crystal & case & functional & remark & result \\
\hline
amorphous Ga2O3 & O atom (bonded to 3 Ga; 3.69 Å from the defect) at an O vacancy holding one H (charge -1; as H on metal; the missing O was bonded to 3 Ga; nearest metals Ga at 1.9 Å, Ga at 1.9 Å, Ga at 2.0 Å, Ga at 2.6 Å and Ga at 3.2 Å) & r²SCAN & not checked against measurements; a learned potential made the glass; metals trap two of the electrons; without the cell's charged background, about 0.2 eV higher per unit of positive charge; with the core hole its sign may differ & initial-state O 1s binding-energy shift (relative to its element's mean in the defect-free film) -0.13 eV; initial-state O 1s binding-energy shift (relative to the same atom without the defect) -0.10 eV \\
indium gallium oxide (amorphous, 1 In per 5 Ga) & O atom (bonded to 4 Ga; 2.83 Å from the defect) at an O vacancy holding one H (charge -1; as H on metal; the missing O was bonded to 1 In and 2 Ga; nearest metals Ga at 1.4 Å, Ga at 1.6 Å, In at 2.4 Å, Ga at 2.8 Å and Ga at 3.4 Å) & r²SCAN & not checked against measurements; a learned potential made the glass; metals trap two of the electrons, and in HSE06 such forms are almost never as stable as charge +1; without the cell's charged background, about 0.2 eV higher per unit of positive charge; with the core hole its sign may differ & initial-state O 1s binding-energy shift (relative to its element's mean in the defect-free film) -0.07 eV; initial-state O 1s binding-energy shift (relative to the same atom without the defect) -0.10 eV \\
indium zinc oxide (amorphous, 1 In per 1 Zn) & O atom (bonded to 3 In; to 4 In without the defect; 3.27 Å from the defect) at interstitial H (charge -1; as a hydroxyl; nearest metals Zn at 2.3 Å, Zn at 2.5 Å, In at 2.8 Å, Zn at 3.3 Å and In at 3.3 Å) & r²SCAN & not checked against measurements; a learned potential made the glass; it may ionize in a larger cell; metals trap two of the electrons, and in HSE06 such forms are almost never as stable as charge +1; without the cell's charged background, about 0.2 eV higher per unit of positive charge; with the core hole its sign may differ & initial-state O 1s binding-energy shift (relative to its element's mean in the defect-free film) -0.24 eV; initial-state O 1s binding-energy shift (relative to the same atom without the defect) -0.43 eV \\
amorphous 1:3:2 indium-gallium-zinc oxide & O atom (bonded to 3 Ga; 2.80 Å from the defect) at an O vacancy (charge 0; the missing O was bonded to 2 Ga and 1 Zn; nearest metals Ga at 1.7 Å, Ga at 1.7 Å, Zn at 2.8 Å, Ga at 3.2 Å and Ga at 3.3 Å) & r²SCAN & not checked against measurements; a learned potential made the glass; with the core hole its sign may differ & initial-state O 1s binding-energy shift (relative to its element's mean in the defect-free film) 0.60 eV; initial-state O 1s binding-energy shift (relative to the same atom without the defect) 0.06 eV \\
indium zinc oxide (amorphous, 5 In per 1 Zn) & O atom (bonded to 4 In; 3.18 Å from the defect) at an O vacancy holding one H (charge +1; as H on metal; the missing O was bonded to 1 In and 2 Zn; nearest metals Zn at 1.8 Å, Zn at 1.9 Å, In at 2.0 Å, In at 3.2 Å and In at 3.7 Å) & r²SCAN & not checked against measurements; a learned potential made the glass; without the cell's charged background, about 0.2 eV higher per unit of positive charge; with the core hole its sign may differ & initial-state O 1s binding-energy shift (relative to its element's mean in the defect-free film) 0.36 eV; initial-state O 1s binding-energy shift (relative to the same atom without the defect) 0.04 eV \\
amorphous 2:1:2 indium-gallium-zinc oxide & O atom (bonded to 2 In, 1 Ga and 1 Zn; 2.98 Å from the defect) at interstitial H (charge -1; as H on metal; nearest metals Zn at 1.7 Å, Zn at 1.8 Å, In at 3.0 Å, Ga at 3.0 Å and In at 3.2 Å) & r²SCAN & not checked against measurements; a learned potential made the glass; usually not the lowest form at this charge; without the cell's charged background, about 0.2 eV higher per unit of positive charge; with the core hole its sign may differ & initial-state O 1s binding-energy shift (relative to its element's mean in the defect-free film) -0.15 eV; initial-state O 1s binding-energy shift (relative to the same atom without the defect) 0.04 eV \\
amorphous In-Zn oxide (In:Zn = 1:3) & O atom (neighbours Zn at 1.89 Å (which has 3 O), Zn at 1.95 Å (4 O), Zn at 1.97 Å (5 O), In at 2.14 Å (5 O); 2.17 Å from the defect) at an O vacancy (charge 0; the missing O was bonded to 1 In and 3 Zn; nearest metals In at 1.7 Å, Zn at 1.8 Å, Zn at 2.1 Å, Zn at 2.5 Å and In at 3.3 Å) & r²SCAN & not checked against measurements; a learned potential made the glass; it may ionize in a larger cell; with the core hole its sign may differ & initial-state O 1s binding-energy shift (relative to its element's mean in the defect-free film) 0.12 eV; initial-state O 1s binding-energy shift (relative to the same atom without the defect) 0.71 eV \\
amorphous In-Ga-Zn oxide (In:Ga:Zn = 1:3:6) & O atom (bonded to 2 Ga and 1 Zn; 3.08 Å from the defect) (the lower in shift of 2 such) at an O vacancy (charge +2; the missing O was bonded to 1 Ga and 3 Zn; nearest metals Ga at 2.0 Å, Zn at 2.1 Å, Zn at 2.7 Å, Zn at 2.8 Å and Ga at 3.4 Å) & r²SCAN & not checked against measurements; a learned potential made the glass; without the cell's charged background, about 0.2 eV higher per unit of positive charge; with the core hole its sign may differ & initial-state O 1s binding-energy shift (relative to its element's mean in the defect-free film) 0.15 eV; initial-state O 1s binding-energy shift (relative to the same atom without the defect) -0.09 eV \\
gallium zinc oxide (amorphous, 5 Ga per 1 Zn) & O atom (neighbours Ga at 1.81 Å (which has 4 O), Zn at 1.96 Å (4 O), Zn at 2.13 Å (6 O)), defect-free quenched configuration #5 & r²SCAN & not checked against measurements; a learned potential made the glass & initial-state O 1s binding-energy shift (relative to its element's mean in the defect-free film) -0.40 eV \\
amorphous 3:1:1 indium-gallium-zinc oxide & O atom (bonded to 1 In, 1 Ga and 1 Zn; 3.87 Å from the defect) at interstitial H (charge -1; as H on metal; nearest metals In at 1.8 Å, In at 1.9 Å, In at 3.1 Å, In at 3.3 Å and Ga at 3.4 Å) & r²SCAN & not checked against measurements; a learned potential made the glass; usually not the lowest form at this charge; without the cell's charged background, about 0.2 eV higher per unit of positive charge; with the core hole its sign may differ & initial-state O 1s binding-energy shift (relative to its element's mean in the defect-free film) -0.41 eV; initial-state O 1s binding-energy shift (relative to the same atom without the defect) -0.17 eV \\
amorphous InGaZnO4 (cooled at 3 K/ps) & O atom (neighbours Ga at 1.85 Å (which has 4 O), Ga at 1.90 Å (3 O), In at 2.16 Å (5 O); 2.93 Å from the defect) at an O vacancy (charge 0; the missing O was bonded to 1 In, 1 Ga and 1 Zn; nearest metals Ga at 1.6 Å, Zn at 1.6 Å, In at 1.9 Å, Ga at 3.5 Å and Ga at 3.6 Å) & r²SCAN & not checked against measurements; a learned potential made the glass; with the core hole its sign may differ & initial-state O 1s binding-energy shift (relative to its element's mean in the defect-free film) 0.32 eV; initial-state O 1s binding-energy shift (relative to the same atom without the defect) -0.18 eV \\
indium zinc oxide (amorphous, 2 In per 1 Zn) & O atom (neighbours In at 2.09 Å (which has 5 O), In at 2.17 Å (5 O), In at 2.19 Å (6 O), In at 2.35 Å (6 O)), defect-free quenched configuration #7 & r²SCAN & not checked against measurements; a learned potential made the glass & initial-state O 1s binding-energy shift (relative to its element's mean in the defect-free film) 0.48 eV \\
indium zinc oxide (amorphous, 1 In per 5 Zn) & O atom (bonded to 1 In and 2 Zn; to 1 In and 3 Zn without the defect; 2.73 Å from the defect) at an O vacancy holding two H (charge 0; as two H on metals; the missing O was bonded to 4 Zn; nearest metals Zn at 1.7 Å, Zn at 2.0 Å, Zn at 2.1 Å, Zn at 2.6 Å and In at 3.1 Å) & r²SCAN & not checked against measurements; a learned potential made the glass; with the core hole its sign may differ & initial-state O 1s binding-energy shift (relative to its element's mean in the defect-free film) 0.02 eV; initial-state O 1s binding-energy shift (relative to the same atom without the defect) 0.00 eV \\
amorphous 1:1:2 indium-gallium-zinc oxide & O atom (bonded to 2 In and 1 Ga; 2.85 Å from the defect) at an O vacancy with one H 3.4 Å away (charge -1; as H on metal; the missing O was bonded to 1 Ga and 3 Zn; the metals nearest to the vacant site are Zn at 1.5 Å, Ga at 1.6 Å, Zn at 2.8 Å, Zn at 3.3 Å and Zn at 3.4 Å) & r²SCAN & not checked against measurements; a learned potential made the glass; metals trap two of the electrons, and in HSE06 such forms are almost never as stable as charge +1; without the cell's charged background, about 0.2 eV higher per unit of positive charge; with the core hole its sign may differ & initial-state O 1s binding-energy shift (relative to its element's mean in the defect-free film) -0.20 eV; initial-state O 1s binding-energy shift (relative to the same atom without the defect) -0.05 eV \\
amorphous Ga-Zn oxide (Ga:Zn = 1:2) & O atom (bonded to 1 Ga and 3 Zn; 3.04 Å from the defect) at an O vacancy holding one H (charge -1; as H on metal; the missing O was bonded to 1 Ga and 3 Zn; nearest metals Ga at 1.8 Å, Zn at 2.1 Å, Zn at 2.2 Å, Zn at 2.8 Å and Zn at 3.2 Å) & r²SCAN & not checked against measurements; a learned potential made the glass; metals trap two of the electrons, and in HSE06 such forms are almost never as stable as charge +1; without the cell's charged background, about 0.2 eV higher per unit of positive charge; with the core hole its sign may differ & initial-state O 1s binding-energy shift (relative to its element's mean in the defect-free film) 0.60 eV; initial-state O 1s binding-energy shift (relative to the same atom without the defect) 0.20 eV \\
indium gallium oxide (amorphous, 3 In per 1 Ga) & O atom (bonded to 3 In and 1 Ga; 3.99 Å from the defect) at an O vacancy (charge +2; the missing O was bonded to 3 In and 1 Ga; nearest metals In at 2.0 Å, In at 2.0 Å, Ga at 2.2 Å, In at 2.6 Å and Ga at 3.7 Å) & r²SCAN & not checked against measurements; a learned potential made the glass; without the cell's charged background, about 0.2 eV higher per unit of positive charge; with the core hole its sign may differ & initial-state O 1s binding-energy shift (relative to its element's mean in the defect-free film) -0.08 eV; initial-state O 1s binding-energy shift (relative to the same atom without the defect) 0.17 eV \\
amorphous In-Ga-Zn oxide (In:Ga:Zn = 5:1:6) & O atom (bonded to 2 In and 2 Zn; 3.45 Å from the defect) at an O vacancy (charge +2; the missing O was bonded to 2 In and 2 Zn; nearest metals In at 2.2 Å, Zn at 2.5 Å, Zn at 2.5 Å, Zn at 2.9 Å and Zn at 3.2 Å) & r²SCAN & not checked against measurements; a learned potential made the glass; includes a lasting rearrangement of the glass; without the cell's charged background, about 0.2 eV higher per unit of positive charge; with the core hole its sign may differ & initial-state O 1s binding-energy shift (relative to its element's mean in the defect-free film) -0.07 eV; initial-state O 1s binding-energy shift (relative to the same atom without the defect) -0.03 eV \\
amorphous 3:1:2 indium-gallium-zinc oxide & O atom (bonded to 3 In and 1 Zn; 3.34 Å from the defect) at an O vacancy (charge +2; the missing O was bonded to 2 In and 1 Zn; nearest metals Zn at 2.2 Å, In at 2.3 Å, In at 2.4 Å, Zn at 2.7 Å and In at 3.0 Å) & r²SCAN & not checked against measurements; a learned potential made the glass; includes a lasting rearrangement of the glass; without the cell's charged background, about 0.2 eV higher per unit of positive charge; with the core hole its sign may differ & initial-state O 1s binding-energy shift (relative to its element's mean in the defect-free film) -0.38 eV; initial-state O 1s binding-energy shift (relative to the same atom without the defect) 0.00 eV \\
amorphous 2:1:3 indium-gallium-zinc oxide & O atom (bonded to 4 Zn; 3.86 Å from the defect) at an O vacancy holding one H (charge +1; as H on metal; the missing O was bonded to 1 In, 1 Ga and 2 Zn; nearest metals Zn at 1.8 Å, Zn at 1.9 Å, In at 2.2 Å, Ga at 2.3 Å and Zn at 3.4 Å) & r²SCAN & not checked against measurements; a learned potential made the glass; without the cell's charged background, about 0.2 eV higher per unit of positive charge; with the core hole its sign may differ & initial-state O 1s binding-energy shift (relative to its element's mean in the defect-free film) -0.28 eV; initial-state O 1s binding-energy shift (relative to the same atom without the defect) -0.01 eV \\
amorphous 10:1:1 indium-gallium-zinc oxide & O atom (bonded to 3 In and 1 Zn; 3.01 Å from the defect) at an O vacancy holding one H (charge -1; as H on metal; the missing O was bonded to 2 In and 1 Ga; nearest metals In at 1.6 Å, In at 2.1 Å, Ga at 2.4 Å, Zn at 3.6 Å and In at 3.9 Å) & r²SCAN & not checked against measurements; a learned potential made the glass; it may ionize in a larger cell; metals trap two of the electrons, and in HSE06 such forms are almost never as stable as charge +1; without the cell's charged background, about 0.2 eV higher per unit of positive charge; with the core hole its sign may differ & initial-state O 1s binding-energy shift (relative to its element's mean in the defect-free film) 0.26 eV; initial-state O 1s binding-energy shift (relative to the same atom without the defect) -0.01 eV \\
amorphous In-Ga-Zn oxide (In:Ga:Zn = 1:4:1) & O atom (bonded to 2 In and 2 Ga; 3.36 Å from the defect) at an O vacancy (charge +2; the missing O was bonded to 3 In and 1 Ga; nearest metals In at 2.4 Å, In at 2.5 Å, In at 2.5 Å, Ga at 2.5 Å and Ga at 3.2 Å) & r²SCAN & not checked against measurements; a learned potential made the glass; includes a lasting rearrangement of the glass; without the cell's charged background, about 0.2 eV higher per unit of positive charge; with the core hole its sign may differ & initial-state O 1s binding-energy shift (relative to its element's mean in the defect-free film) 0.48 eV; initial-state O 1s binding-energy shift (relative to the same atom without the defect) -0.20 eV \\
amorphous Ga-Zn oxide (Ga:Zn = 1:1) & O atom (bonded to 2 Ga and 1 Zn; 3.81 Å from the defect) at an O vacancy holding two H (charge +2; as one H on metal and a hydroxyl; the missing O was bonded to 1 Ga and 2 Zn; nearest metals Ga at 1.7 Å, Zn at 2.1 Å, Zn at 2.1 Å, Zn at 2.9 Å and Zn at 3.8 Å) & r²SCAN & not checked against measurements; a learned potential made the glass; without the cell's charged background, about 0.2 eV higher per unit of positive charge; with the core hole its sign may differ & initial-state O 1s binding-energy shift (relative to its element's mean in the defect-free film) -0.07 eV; initial-state O 1s binding-energy shift (relative to the same atom without the defect) 0.09 eV \\
amorphous 1:2:1 indium-gallium-zinc oxide & O atom (bonded to 1 In and 2 Ga; 2.12 Å from the defect) at interstitial H (charge +1; as a hydroxyl; nearest metals Ga at 2.4 Å, Zn at 2.6 Å, Ga at 2.7 Å, Ga at 3.3 Å and In at 3.4 Å) & r²SCAN & not checked against measurements; a learned potential made the glass; without the cell's charged background, about 0.2 eV higher per unit of positive charge; with the core hole its sign may differ & initial-state O 1s binding-energy shift (relative to its element's mean in the defect-free film) 0.07 eV; initial-state O 1s binding-energy shift (relative to the same atom without the defect) 0.23 eV \\
gallium zinc oxide (amorphous, 2 Ga per 1 Zn) & O atom (bonded to 2 Ga and 1 Zn; 2.78 Å from the defect) at an O vacancy (charge 0; the missing O was bonded to 2 Ga and 1 Zn; nearest metals Ga at 1.5 Å, Ga at 1.6 Å, Zn at 3.3 Å, Ga at 3.3 Å and Ga at 3.5 Å) & r²SCAN & not checked against measurements; a learned potential made the glass; with the core hole its sign may differ & initial-state O 1s binding-energy shift (relative to its element's mean in the defect-free film) -0.10 eV; initial-state O 1s binding-energy shift (relative to the same atom without the defect) -0.07 eV \\
amorphous In-Zn oxide (In:Zn = 1:2) & O atom (bonded to 1 In and 2 Zn; to 2 In and 1 Zn without the defect; 2.73 Å from the defect) at interstitial H (charge -1; as a hydroxyl; nearest metals Zn at 2.5 Å, In at 2.8 Å, Zn at 2.9 Å, Zn at 3.1 Å and In at 3.1 Å) & r²SCAN & not checked against measurements; a learned potential made the glass; it may ionize in a larger cell; metals trap two of the electrons, and in HSE06 such forms are almost never as stable as charge +1; without the cell's charged background, about 0.2 eV higher per unit of positive charge; with the core hole its sign may differ & initial-state O 1s binding-energy shift (relative to its element's mean in the defect-free film) -0.27 eV; initial-state O 1s binding-energy shift (relative to the same atom without the defect) -0.35 eV \\
amorphous 5:1:3 indium-gallium-zinc oxide & O atom (bonded to 2 In and 1 Zn; to 2 In and 2 Zn without the defect; 2.33 Å from the defect) at an O vacancy holding one H (charge -1; as H on metal; the missing O was bonded to 4 In; nearest metals In at 1.7 Å, In at 1.8 Å, In at 2.2 Å, In at 2.4 Å and Zn at 3.2 Å) & r²SCAN & not checked against measurements; a learned potential made the glass; it may ionize in a larger cell; metals trap two of the electrons, and in HSE06 such forms are almost never as stable as charge +1; without the cell's charged background, about 0.2 eV higher per unit of positive charge; with the core hole its sign may differ & initial-state O 1s binding-energy shift (relative to its element's mean in the defect-free film) -0.29 eV; initial-state O 1s binding-energy shift (relative to the same atom without the defect) -0.29 eV \\
indium gallium oxide (amorphous, 2 In per 1 Ga) & O atom (bonded to 4 In; 2.83 Å from the defect) at interstitial H (charge +1; as a hydroxyl; nearest metals In at 2.5 Å, In at 2.7 Å, Ga at 2.7 Å, In at 2.7 Å and In at 2.9 Å) & r²SCAN & not checked against measurements; a learned potential made the glass; without the cell's charged background, about 0.2 eV higher per unit of positive charge; with the core hole its sign may differ & initial-state O 1s binding-energy shift (relative to its element's mean in the defect-free film) -0.26 eV; initial-state O 1s binding-energy shift (relative to the same atom without the defect) 0.11 eV \\
amorphous In-Ga-Zn oxide (In:Ga:Zn = 2:3:1) & O atom (bonded to 1 Ga and 2 Zn; to 1 In, 1 Ga and 2 Zn without the defect; 3.07 Å from the defect) at an O vacancy (charge +2; the missing O was bonded to 2 In and 2 Zn; nearest metals In at 1.8 Å, Zn at 2.0 Å, Zn at 2.3 Å, In at 3.0 Å and Ga at 3.3 Å) & r²SCAN & not checked against measurements; a learned potential made the glass; without the cell's charged background, about 0.2 eV higher per unit of positive charge; with the core hole its sign may differ & initial-state O 1s binding-energy shift (relative to its element's mean in the defect-free film) 0.13 eV; initial-state O 1s binding-energy shift (relative to the same atom without the defect) -0.56 eV \\
amorphous In-Ga oxide (In:Ga = 1:2) & O atom (bonded to 2 In and 2 Ga; 3.28 Å from the defect) at interstitial H (charge +1; as a hydroxyl; nearest metals Ga at 2.5 Å, In at 2.6 Å, Ga at 2.7 Å, Ga at 2.8 Å and In at 3.2 Å) & r²SCAN & not checked against measurements; a learned potential made the glass; without the cell's charged background, about 0.2 eV higher per unit of positive charge; with the core hole its sign may differ & initial-state O 1s binding-energy shift (relative to its element's mean in the defect-free film) 1.00 eV; initial-state O 1s binding-energy shift (relative to the same atom without the defect) 0.10 eV \\
gallium zinc oxide (amorphous, 1 Ga per 5 Zn) & O atom (bonded to 4 Zn; 3.30 Å from the defect) at an O vacancy (charge 0; the missing O was bonded to 4 Zn; nearest metals Zn at 1.5 Å, Zn at 1.5 Å, Zn at 1.9 Å, Zn at 2.4 Å and Zn at 3.4 Å) & r²SCAN & not checked against measurements; a learned potential made the glass; with the core hole its sign may differ & initial-state O 1s binding-energy shift (relative to its element's mean in the defect-free film) 0.00 eV; initial-state O 1s binding-energy shift (relative to the same atom without the defect) -0.29 eV \\
amorphous In-Ga-Zn oxide (In:Ga:Zn = 1:1:4) & O atom (bonded to 1 In and 2 Zn; 3.03 Å from the defect) at an O vacancy holding one H (charge -1; as H on metal; the missing O was bonded to 1 In, 1 Ga and 2 Zn; nearest metals Ga at 1.9 Å, Zn at 2.1 Å, In at 2.4 Å, Zn at 2.6 Å and In at 3.3 Å) & r²SCAN & not checked against measurements; a learned potential made the glass; it may ionize in a larger cell; metals trap two of the electrons, and in HSE06 such forms are almost never as stable as charge +1; without the cell's charged background, about 0.2 eV higher per unit of positive charge; with the core hole its sign may differ & initial-state O 1s binding-energy shift (relative to its element's mean in the defect-free film) -0.12 eV; initial-state O 1s binding-energy shift (relative to the same atom without the defect) 0.01 eV \\
amorphous 3:2:1 indium-gallium-zinc oxide & O atom (bonded to 2 In and 1 Ga; 3.87 Å from the defect) at an O vacancy (charge 0; the missing O was bonded to 1 In and 2 Ga; nearest metals Ga at 1.5 Å, In at 1.9 Å, Ga at 2.2 Å, Ga at 3.4 Å and Ga at 3.5 Å) & r²SCAN & not checked against measurements; a learned potential made the glass; with the core hole its sign may differ & initial-state O 1s binding-energy shift (relative to its element's mean in the defect-free film) -0.49 eV; initial-state O 1s binding-energy shift (relative to the same atom without the defect) -0.01 eV \\